Simulation summary

Q: What does transition-state theory on r2SCAN+rVV10 give for the reaction Ru(tmm)(CO)3 → C7H5O3Ru* + H* (by C-H scission; Ru(tmm)(CO)3 = tricarbonyl(trimethylenemethane)ruthenium) at a full inhibitor layer of 3-hexyne (bound by hexyne → C6H9* + ½ H2; 3.4 per nm²) on clean W(110) (1.48 nm² supercell, gas pressure 10 Pa) (remark: not checked against measurements; assumes that the H is carried off; the top may be a constrained point on the way into the layer; with estimated vibrations)?
A: The log10 of the net rate per site in s⁻¹, ignoring competing reactions (150 °C) is -32.9, the log10 of the net rate per site in s⁻¹, ignoring competing reactions (250 °C) is -27.3 and the log10 of the net rate per site in s⁻¹, ignoring competing reactions (350 °C) is -23.4.

Task: estimate the r2SCAN+rVV10 result for a gain peak (mostly the N-H stretch of NH bonded to two Si) in the infrared difference spectrum (after less before, reacting groups only, field normal to the surface, 20 cm-1 line width) of the step N-H* + MoCl5 → N-MoCl4* + HCl on β-Si₃N₄(0001) with 6.0 NH₂/nm² and 6.0 NH/nm² (1.5 nm² per periodic cell) (remark: such values missed their lab check in r2SCAN+rVV10; the product may have lower forms).
Answer: harmonic wavenumber 3472 cm-1

Q: What does optB86b-vdW on r2SCAN geometries give for In substituting for Al in tetragonal titanium trialuminide (TiAl₃) (I4/mmm) (energetically preferred site among the inequivalent ones) (remark: not checked against measurements)?
A: The solution energy (against bulk In and bulk Al) is 0.76 eV.

Task: estimate the transition-state theory with Eckart tunneling on ωB97M-V//ωB97X-D3(BJ) result for the silyl-transfer reaction AlH(CH₃)₂ + SiH₄ → Al(SiH₃)(CH₃)₂ + H₂ in the gas phase (remark: not checked against measurements).
Answer: log10 of the reaction probability per collision (100 °C, high-pressure limit) -19.1, log10 of the reaction probability per collision (200 °C, high-pressure limit) -15.9, log10 of the reaction probability per collision (300 °C, high-pressure limit) -13.8 and log10 of the reaction probability per collision (400 °C, high-pressure limit) -12.3

Q: What does r2SCAN+rVV10 give for a free-standing (111) film of 5 cation layers cut from polar orthorhombic (Pca21) HfO2 (polar axis c, with 4 × (O replaced by 2 F) on each face per 45 Å² cell) (remark: not checked against measurements)?
A: The effective coordination number in cation layer 1 (counted from the polarization's positive face) is 6.4, the effective coordination number in cation layer 2 (counted from the polarization's positive face) is 6.6, the effective coordination number in cation layer 3 (counted from the polarization's positive face) is 6.6, the effective coordination number in cation layer 4 (counted from the polarization's positive face) is 6.2 and the effective coordination number in cation layer 5 (counted from the polarization's positive face) is 6.4.

Q: What does ωB97M-V//r2SCAN+rVV10 give for the reaction [C2H3O2]* + Ru(dmpd)2 → dmpd* + [C2H3O2]Ru(dmpd) (Ru(dmpd)2 = bis(2,4-dimethylpentadienyl)ruthenium) at a full inhibitor layer of acetic acid (bound by AcOH + OH* → C2H3O2* + H2O; 0.7 per nm²) on SiOCH model surface of methylated a-SiO₂ (2.8 Si-CH₃/nm², 1.4 OH/nm²) (in-plane cell area 1.45 nm²) (remark: not checked against measurements; one patch of a glass that a learned potential made; the by-product is still bonded; the slab may have a lower form)?
A: The reaction energy (from the separated reactants to an intermediate that still holds the by-product) is 1.18 eV.

Q: What does PBE0-D3(BJ)//ωB97X-D3(BJ) give for gaseous ZrOCl⁻ (singlet, anion of: chlorooxozirconium)?
A: The electronic energy of the triplet relative to the singlet is 0.15 eV.

Task: estimate the transition-state theory on RPBE with PBEsol's prefactor result for a homoepitaxial Rh adatom at a close-packed step on Rh(100) (remark: the same calculation in r2SCAN+rVV10 missed its lab check on barriers; the prefactor is assumed, and may be tenfold off).
Answer: rate per path of descending the step by exchange (25 °C) 1.6e-05 s⁻¹, rate per path of descending the step by exchange (100 °C) 0.046 s⁻¹, rate per path of descending the step by exchange (250 °C) 410 s⁻¹ and rate per path of descending the step by exchange (400 °C) 62000 s⁻¹